First-principles data

formula; space group; system; theory; remark; result
cubic Li2O; Pn-3m, #224; -; MACE-MPA-0 (machine-learned potential); doubtful: the cell is unstable against strain in DFT; "c11 32.45 GPa; c12 41.24 GPa; c44 29.45 GPa"
monoclinic WPdSi; Cm, #8; -; GGA-PBEsol; -; cell volume per atom 14.3 Å^3/atom
cubic KPb2; Fd-3m, #227; -; TPSS; doubtful; DOS within ~0.2 eV of E_F 0.822 states/eV per atom
monoclinic Na2TaNbO6; Cm, #8; -; GGA-PBE; -; electron effective mass m* 0.48 m_0
tetragonal W4BSe; I-4m2, #119; -; PET-MAD-S 1.6 (machine-learned potential); -; softest optical mode frequency at q = 0 (negative if unstable) -109.5 cm^-1
orthorhombic SnGeO4; Cmmm, #65; biaxially strained by +1% in the (001) plane; GW (G₀W₀@PBE); -; calculated smallest valence-to-conduction band gap at the same k-point 2.501 eV
Ag3AsO3; R3c; -; BLYP; -; calculated band gap 2.00 eV
tetragonal SiO2; I4_1/amd, #141; -; BKS (force field); -; ΔE relative to P6222 -101.7 meV per atom
hexagonal NbMoS4; P-6m2, #187; -1% uniaxial strain parallel to [1-100]; GFN1-xTB (tight binding); -; cell volume per atom 16.9 Å^3/atom
orthorhombic Sr2PdAu3Ge4; Ibam, #72; Ibam-ordered, unlike-pair fraction 50%; GGA-PBEsol; -; cell volume per atom 20.6 Å^3/atom
HfSSe; -; sheet; HSE03; -; calculated band gap 1.44 eV
hexagonal CsLuS2; P6_3/mmc, #194; biaxially strained by +3% in the (0001) plane; PW91; -; cell volume per atom 29.1 Å^3/atom